Relaxed structures from a DFT study of OH adsorbed on bare monoclinic ZrO2(001)

They can include metastable forms and reference structures, such as a clean host or a free molecule. Learned potentials proposed many of the starting structures, and made any amorphous part.

A slab (HO65Zr32, net moment 1 μB), relaxed in r2SCAN+rVV10 with the first 24 atoms held:
98
Lattice="10.2553 0 0 0 10.4642 0 0 0 27" pbc="T T F"
O 4.068 3.734 5
O 9.196 3.734 5
O 4.068 8.966 5
O 9.196 8.966 5
O 1.314 1.067 5.239
O 6.441 1.067 5.239
O 1.314 6.299 5.239
O 6.441 6.299 5.239
Zr 2.827 5.001 5.897
Zr 7.954 5.001 5.897
Zr 2.827 10.233 5.897
Zr 7.954 10.233 5.897
Zr 0.121 2.426 6.085
Zr 5.249 2.426 6.085
Zr 0.121 7.658 6.085
Zr 5.249 7.658 6.085
O 1.55 3.726 6.686
O 6.678 3.726 6.686
O 1.55 8.959 6.686
O 6.678 8.959 6.686
O 3.697 1.302 6.989
O 8.825 1.302 6.989
O 3.697 6.534 6.989
O 8.825 6.534 6.989
O 3.959 3.993 7.59
O 9.085 3.989 7.613
O 3.954 9.219 7.61
O 9.08 9.226 7.614
O 0.929 1.581 7.972
O 6.057 1.584 7.971
O 0.927 6.816 7.981
O 6.053 6.822 7.973
Zr 2.501 2.833 8.487
Zr 7.627 2.83 8.502
Zr 2.491 8.075 8.509
Zr 7.619 8.07 8.503
Zr 4.822 0.224 8.813
Zr 9.932 0.241 8.816
Zr 4.802 5.468 8.803
Zr 9.94 5.462 8.82
O 1.229 4.17 9.336
O 6.382 4.211 9.308
O 1.227 9.42 9.341
O 6.366 9.408 9.346
O 3.27 1.317 9.73
O 8.392 1.322 9.73
O 3.257 6.552 9.742
O 8.393 6.56 9.742
O 3.637 3.89 10.175
O 3.606 9.112 10.239
O 8.742 9.125 10.248
O 8.762 3.898 10.252
O 5.654 1.027 10.637
O 0.522 1.05 10.664
O 0.509 6.262 10.674
O 5.634 6.267 10.662
Zr 2.101 4.976 11.148
Zr 7.2 4.99 11.135
Zr 2.081 10.226 11.158
Zr 7.212 10.24 11.176
Zr 4.396 2.405 11.447
Zr 9.573 2.426 11.517
Zr 4.364 7.603 11.513
Zr 9.52 7.635 11.479
O 6.027 3.583 11.931
O 0.797 8.896 12.003
O 5.893 8.933 12.027
O 0.884 3.658 12.055
O 2.891 1.285 12.364
O 8.085 1.268 12.366
O 2.878 6.442 12.397
O 8.005 6.501 12.383
O 3.317 3.885 12.827
O 3.167 9.161 12.928
O 8.335 3.953 13
O 8.28 9.189 12.976
O 5.318 1.515 13.275
O 5.253 6.788 13.344
O 0.21 1.586 13.379
O 0.142 6.762 13.368
Zr 1.851 2.725 13.885
Zr 6.766 2.801 13.862
Zr 1.598 8.086 13.909
Zr 6.684 8.085 13.884
Zr 4.107 0.158 14.038
Zr 9.174 0.266 14.085
Zr 3.947 5.423 14.132
Zr 8.991 5.594 14.059
O 5.632 4.223 14.643
O 0.175 4.024 14.73
O 0.386 9.427 14.756
O 5.56 9.421 14.806
O 2.809 1.291 14.966
O 7.907 1.498 14.986
O 7.834 6.821 15.026
O 2.81 6.911 14.979
O 2.607 4.158 15.293
H 2.12 4.506 16.045

A slab (HO65Zr32, net moment 1 μB), relaxed in r2SCAN+rVV10 with the first 24 atoms held:
98
Lattice="10.2553 0 0 0 10.4642 0 0 0 27" pbc="T T F"
O 4.068 3.734 5
O 9.196 3.734 5
O 4.068 8.966 5
O 9.196 8.966 5
O 1.314 1.067 5.239
O 6.441 1.067 5.239
O 1.314 6.299 5.239
O 6.441 6.299 5.239
Zr 2.827 5.001 5.897
Zr 7.954 5.001 5.897
Zr 2.827 10.233 5.897
Zr 7.954 10.233 5.897
Zr 0.121 2.426 6.085
Zr 5.249 2.426 6.085
Zr 0.121 7.658 6.085
Zr 5.249 7.658 6.085
O 1.55 3.726 6.686
O 6.678 3.726 6.686
O 1.55 8.959 6.686
O 6.678 8.959 6.686
O 3.697 1.302 6.989
O 8.825 1.302 6.989
O 3.697 6.534 6.989
O 8.825 6.534 6.989
O 3.958 3.988 7.612
O 9.085 3.992 7.587
O 3.954 9.228 7.614
O 9.08 9.217 7.613
O 0.931 1.581 7.969
O 6.057 1.58 7.971
O 0.927 6.822 7.974
O 6.056 6.813 7.978
Zr 2.501 2.829 8.502
Zr 7.629 2.831 8.486
Zr 2.492 8.07 8.502
Zr 7.616 8.074 8.512
Zr 4.802 0.244 8.818
Zr 9.954 0.221 8.811
Zr 4.811 5.461 8.819
Zr 9.932 5.465 8.801
O 1.255 4.207 9.309
O 6.347 4.157 9.348
O 6.357 9.427 9.343
O 1.238 9.402 9.35
O 3.265 1.322 9.73
O 8.402 1.314 9.73
O 8.385 6.547 9.737
O 3.266 6.561 9.738
O 8.76 3.886 10.163
O 3.615 9.133 10.246
O 3.639 3.899 10.251
O 8.732 9.108 10.251
O 0.532 1.025 10.629
O 5.659 1.069 10.669
O 0.502 6.259 10.666
O 5.641 6.271 10.661
Zr 2.076 4.985 11.142
Zr 7.23 4.987 11.141
Zr 2.088 10.241 11.177
Zr 7.209 10.23 11.161
Zr 9.526 2.401 11.432
Zr 4.458 2.444 11.529
Zr 4.388 7.634 11.473
Zr 9.498 7.596 11.519
O 0.89 3.578 11.929
O 0.773 8.927 12.032
O 5.931 8.902 12.001
O 5.985 3.714 12.107
O 2.972 1.274 12.365
O 8.023 1.29 12.372
O 2.866 6.51 12.373
O 8.003 6.452 12.387
O 8.443 3.893 12.786
O 3.193 3.961 12.978
O 3.16 9.192 12.976
O 8.299 9.158 12.958
O 0.214 1.49 13.255
O 5.25 6.786 13.333
O 5.349 1.607 13.4
O 0.123 6.782 13.363
Zr 1.661 2.776 13.846
Zr 7.007 2.75 13.883
Zr 1.569 8.068 13.879
Zr 6.726 8.062 13.893
Zr 9.257 0.156 14.045
Zr 4.07 0.263 14.078
Zr 9.087 5.371 14.14
Zr 3.885 5.577 14.056
O 0.5 4.174 14.649
O 5.544 9.421 14.748
O 0.439 9.411 14.805
O 5.384 4.213 14.86
O 7.998 1.356 14.978
O 2.792 1.482 14.981
O 2.723 6.795 15.016
O 7.864 6.788 14.972
O 7.876 4.049 15.347
H 5.812 4.443 15.697
